DFT results

At the optB88-vdW level, Sn on the Ga site (SnGa) in Al2GaBAs4 (#160) (substitution level 1/4) (remark: doubtful: it includes the strain energy of another functional's geometry) shows a ΔE_sub of 1.7 eV.
At the HSE level, Cd substituting for Ni in ilmenite NiTiO3 (R-3) (1 in 8) (remark: not the ground state) shows a ΔE_sub of 1.1 eV.
According to MS0, As substituting for Sb in Hf3Zr3AuSb2 (P31m) (1 in 6) (remark: doubtful: it includes the strain energy of another functional's geometry) has a ΔE_sub of -0.5 eV.
At the HSE level, As on the Fe site (AsFe) in iron distannide (FeSn2) (#69) (substitution level 1/12) shows a ΔE_sub of 1.4 eV.
According to r²SCAN, C on the O site (CO) (site 2 of 2) in Ta2BaNaO6 (#12) (substitution level 1/18) has a ΔE_sub of 5.8 eV.
At the HSE level, Zn on the Cu site (ZnCu) in Al6Cu2Ru (#164) (substitution level 1/8) shows a ΔE_sub of 0.3 eV.
According to r²SCAN, Zn on the Au site (ZnAu) in AuSr2Ge3 (#69) (substitution level 1/4) has a ΔE_sub of 0.9 eV.
According to r²SCAN, Ta substituting for Ti in Ti2Ru (I4/mmm) (1 in 18) has a ΔE_sub of 0.1 eV.
According to r²SCAN+rVV10, Ni substituting for Rh in Sr3InRhO6 (R-3c) (1 in 4) (remark: doubtful: the run may have ended in a false, metastable or unconverged electronic or spin state) has a ΔE_sub of 0.3 eV.
According to r²SCAN+rVV10, Cl on the S site (ClS) (site 3 of 7) in W3TaS7Te (#1) (substitution level 1/14) (remark: doubtful: it includes the strain energy of another functional's geometry) has a ΔE_sub of -0.3 eV.
According to r²SCAN, Sr on the Eu site (SrEu) in PdEuKO3 (#12) (substitution level 1/6) (remark: doubtful: the cell isn't fully relaxed) has a ΔE_sub of 1.6 eV.
According to r²SCAN, In on the Sn site (InSn) in cubic antiperovskite SnBa3N (substitution level 1/8) has a ΔE_sub of 0.8 eV.
According to HSE, N on the O site (NO) (next to 2 Cu) in CuYO3 (#57) (substitution level 1/24) has a ΔE_sub of 4.3 eV.
At the GGA-PBEsol level, Ga on the Cd site (GaCd) (site 1 of 3) in Cd4S3Se (#31) (substitution level 1/16) shows a ΔE_sub of 0.7 eV.
At the r²SCAN level, Ir on the Al site (IrAl) in 211 MAX phase AlTi2C (substitution level 1/8) shows a ΔE_sub of 0.6 eV.
At the AM05 level, Cl on the Se site (ClSe) (next to 4 Ca) in MgCa2BaSe4 (#63) (substitution level 1/16) (remark: doubtful: it includes the strain energy of another functional's geometry) shows a ΔE_sub of 0.2 eV.